When orthorhombic Ag4CaP2 (space group Cmmm) is calculated with HISS, the N(E) within ~0.2 eV of E_F is 0.175 states/eV per atom.

When hexagonal GaTiB (space group P-6m2) (biaxially strained by +1% in the (0001) plane) is calculated with DFT (LDA), the N(E) within ~0.2 eV of E_F is 0.172 states/eV per atom, the average electron speed at the Fermi level is 3.236 10⁵ m/s, the energy difference ΔE with respect to the unstrained lattice is 3.358 meV/atom and the ⟨σ_∥⟩ (tension positive) is 4.461 GPa.